First-principles data

Calculations on the (1 0 0) monoclinic CrFe2Pd8 surface (C2/m) (thickness t = 13.2 Å) with rMS-RPBEl (remark: not the ground state; doubtful: it includes the strain energy of another functional's geometry) yield a surface energy of 1.81 J/m2.

Calculations on the (1 1 0) tetragonal Ca2PtAu surface (P4/mmm) (thickness t = 12.4 Å) with DFT-r2SCAN yield a surface energy of 0.78 J/m2.

Calculations on the (1 1 0) tetragonal Ta8Ru surface (I4/mmm) (thickness t = 20.7 Å) with MACE-MPA-0 (machine-learned potential) yield a surface energy of 2.53 J/m2.

With DFT-r2SCAN, we obtain for the (11-20) surface of Y2Ni2Te (P-6m2) (8.0 Å film) a surface energy of 1.17 J/m2.

With PET-OMat-S (machine-learned potential), we obtain for the (100) surface of CuGe2As3 (Imm2) (5.9 Å film) a surface energy of 0.52 J/m2.

With DFT-r2SCAN, we obtain for the (11-20) trigonal ordered In0.25Al0.75As surface (P3m1) (thickness t = 6.1 Å) a surface energy of 0.72 J/m2.

Calculations on the (100) surface of BaVNiAs2 (I-4m2) (5.9 Å film) with DFT-r2SCAN (remark: doubtful) yield a surface energy of 1.18 J/m2.

Calculations on a (1 1 0)-oriented surface of tetragonal magnesium boron nitride (Mg3BN3) (P4/mmm) (thickness t = 8.7 Å) with optB88-vdW (remark: doubtful: it includes the strain energy of another functional's geometry) yield a surface energy of 0.88 J/m2.